| Formula | Symmetry | Method | Result |
|---|---|---|---|
| Cu2Ba3O5 | Immm | DFT (r2SCAN) | mean spins with what they induce (Cu) 0.53 μB |
| RhFeMgO4 | P4_122 | r2SCAN+U | mean spins with what they induce (Fe) 5 μB |
| KCrW2O8 | P-3m1 | r2SCAN+U | mean spins with what they induce (Cr) 3 μB |
| NaCo(SO4)F·2H2O | P2_1/m | r2SCAN+U | mean spins with what they induce (Co) 3 μB |
| RhZnF6 | P-31c | DFT (r2SCAN) | mean spins with what they induce (Rh) 1 μB |
| Sr2FeO3 | Immm | DFT (r2SCAN) | mean spins with what they induce (Fe) 3.9 μB |
| MnAgK3Cl6 | R-3c | r2SCAN+U+rVV10 | mean spins with what they induce (Mn) 5 μB |
| CoNiSi | Pnma | DFT (r2SCAN) | mean spins with what they induce (Co) 0.64 μB |
| OsK3Cs2O6 | C2/m | DFT (r2SCAN) | mean spins with what they induce (Os) 1 μB |
| Heusler SnTiFe2 | Fm-3m | DFT (r2SCAN) | mean spins with what they induce (Fe) 1.37 μB |
| AuPtPdV | P4mm | DFT (r2SCAN) | mean spins with what they induce (V) 1.77 μB |
| AgZn3C4O12 | C2 | DFT (r2SCAN) | mean spins with what they induce (Ag) 1 μB |